AlN, S_N–N_i center, charge 0 | r²SCAN | Bader charge of N (one atom 1.7 Å from the defect's centre): -1.96 e | Bader charge of Al (mean over 2 atoms 2.1 Å from the defect's centre): 2.38 e | Bader charge of N (one atom 2.6 Å from the defect's centre): -2.35 e | Bader charge of Al (mean over 2 atoms 2.6 Å from the defect's centre): 2.40 e | Bader charge of N (mean over 2 atoms 2.9 Å from the defect's centre): -2.39 e | Bader charge of N (mean over 2 atoms 3.0 Å from the defect's centre): -2.39 e
beta-Si3N4 (P63/m), C_N–O_i center, charge -1, on the N site with 3 Si at 1.73 to 1.74 Å | r²SCAN | Bader charge of N (one atom 3.6 Å from the defect's centre): -2.31 e | Bader charge of Si (one atom 3.9 Å from the defect's centre): 3.09 e | Bader charge of N (one atom 4.1 Å from the defect's centre): -2.27 e